First-principles data

tetragonal copper cadmium germanium selenide, +2% biaxial strain in the (001) plane, other dimensions held | PBEsol+D3(BJ) | E_strain 7.652 meV atom⁻¹ | mean biaxial stress (tension positive) 2.915 GPa
rhombohedral lanthanum lutetium ruthenium oxide (LaLuRu2O6) (R3, no. 146) | HSE03 | maximum local spin moment 0.848 Bohr magnetons
monoclinic sodium silver manganese telluride (NaAgMnTe2) (Cm, no. 8), at 1.5 GPa | MACE-MPA-0 (machine-learned potential) | volume per atom 27 Å^3/atom
hexagonal UPt2Sn intermetallic (P6_3/mmc, no. 194), +2.4% biaxial strain in the (0001) plane, other dimensions held | DFT-r2SCAN (remark: doubtful) | E_strain 20.61 meV atom⁻¹ | mean biaxial stress (tension positive) 5.929 GPa
monoclinic SnTa2Te5Se (Cm, no. 8) | PET-OMat-S (machine-learned potential) (remark: doubtful: it includes the strain energy of another functional's geometry) | formation energy -0.3 eV/atom
rhombohedral strontium tantalum oxide (Sr3Ta2O8) (R-3m, no. 166), +2% uniaxial strain along [1-100] | DFT-r2SCAN (remark: doubtful: the cells may differ in a second way, such as a distortion that only some of them made, so their differences needn't come from the stated change) | m_h* (harmonic average over directions) 2.680 m_e | E_strain 0.206 meV atom⁻¹ | uniaxial tensile stress (negative in compression) 0.710 GPa
monoclinic lanthanum vanadium oxide (LaV2O6) (C2/m, no. 12), +3% biaxial strain in the (010) plane | DFT-PBEsol | longest V–neighbour distance in the first coordination sphere 1.949 Å | strain perpendicular to the (010) plane -0.948 %
orthorhombic V6WFe intermetallic (Amm2, no. 38), -0.5% biaxial strain in the (001) plane | DFT-r2SCAN | volume per atom 13 Å^3/atom
tetragonal magnesium germanium phosphide (I-42d, no. 122), +3% biaxial strain in the (001) plane | WC | calculated smallest valence-to-conduction band gap at the same k-point 1.083 eV; vs experimental value: unstrained MgGeP2 (sphalerite, F-43m): band gap 2.0 eV
orthorhombic magnesium mercury zinc selenide (MgHg2ZnSe4) (Ama2, no. 40) | DFT-r2SCAN | electron effective mass m* 0.08 m_e
monoclinic InGaAl8As4Sb6 (Pm, no. 6) | OFR2 | median ħω of optical transitions 3.774 eV
orthorhombic FeCo10Ni intermetallic (Pmm2, no. 25), at 15 GPa | DFT-HSE06 | calculated VBM–CBM gap 0.0 eV